PBEsol predicts that PdCaO$_{2}$ (P4/mmm, no. 123) has an average volume per atom of 12.5 Å^3/atom. PBEsol predicts that GaInPAs (P3m1, no. 156) (+2.25% uniaxial strain along [0001]) has a strain averaged over the two transverse directions of -0.424 %. PET-OMat-S (machine-learned potential) gives TaFeRu$_{2}$ (Fm-3m, no. 225) an average volume per atom of 14.7 Å^3/atom. rev-vdW-DF2 predicts that Sn$_{2}$SSe (Pmn2$_{1}$, no. 31) (+1% uniaxial strain along [001], other dimensions held) has a m$_{e}$* of 0.18 mₑ.